Simulation summary

We ran PBEsol on V$_{6}$SiAs in No. 200 (remark: doubtful) and found that its electrical resistivity at 300 K is 123.2 μΩ·cm.

When TaNiSi in No. 216 is calculated with PBEsol, the electrical resistivity at 300 K is 60.9 μΩ·cm.